{"compound": "MgAg6Cl8", "space_group": "#225", "method": "PBE", "remark": "doubtful: it includes the strain energy of another functional's geometry", "formation energy from the elements [eV atom⁻¹]": -0.7}
{"compound": "Ru2IrNiSi8", "space_group": "#160", "method": "PBE", "formation energy from the elements [eV atom⁻¹]": -0.4}
{"compound": "Sc2Ge2S5", "space_group": "#164", "method": "LDA", "formation energy from the elements [eV atom⁻¹]": -1.3}
{"compound": "KLaHfZrO6", "space_group": "#216", "method": "PBEsol", "formation energy from the elements [eV atom⁻¹]": -3.2}
{"compound": "Sr2SnTiO6", "space_group": "#87", "method": "MACE-MPA-0 (machine-learned potential)", "formation energy from the elements [eV atom⁻¹]": -2.8}
{"compound": "Ca2SbPSe6", "space_group": "#225", "method": "PBE", "formation energy from the elements [eV atom⁻¹]": -0.5}
{"compound": "PbGe7", "space_group": "#38", "method": "r2SCAN", "formation energy from the elements [eV atom⁻¹]": 0.1}
{"compound": "TiMoSeTe3", "system": "2D form", "method": "PBEsol", "formation energy from the elements [eV atom⁻¹]": -0.5}
{"compound": "PdAuSn4Sb4", "space_group": "#21", "method": "PBE", "formation energy from the elements [eV atom⁻¹]": 0.0}
{"compound": "ZrTiC2", "space_group": "#59", "method": "TPSS", "remark": "doubtful: it includes the strain energy of another functional's geometry", "formation energy from the elements [eV atom⁻¹]": -1.0}
{"compound": "InBAsSb", "space_group": "#25", "method": "PBE", "formation energy from the elements [eV atom⁻¹]": 0.3}
{"compound": "Ta2O5 (tantalum pentoxide)", "space_group": "#65", "method": "r2SCAN", "remark": "doubtful: it includes the strain energy of another functional's geometry", "formation energy from the elements [eV atom⁻¹]": -3.1, "measured": "Ta2O5 (phase not stated): formation enthalpy = -2060 kJ/mol"}
{"compound": "Cs2ScTa2O8", "space_group": "#123", "method": "r2SCAN", "remark": "doubtful: it includes the strain energy of another functional's geometry", "formation energy from the elements [eV atom⁻¹]": -2.6}
{"compound": "Lu2F3Cl3", "space_group": "P-6m2", "method": "PBE", "remark": "doubtful: it includes the strain energy of another functional's geometry", "formation energy from the elements [eV atom⁻¹]": -2.6}
{"compound": "TiTaCSn", "space_group": "#156", "method": "PBE", "remark": "doubtful: it includes the strain energy of another functional's geometry", "formation energy from the elements [eV atom⁻¹]": 0.6}
{"compound": "NbMnCoAl", "space_group": "#216", "method": "PBEsol", "formation energy from the elements [eV atom⁻¹]": -0.4}